Computed values

PBEsol gives Mg2Cd3S4Se (Imm2) a me* of 0.29 mₑ.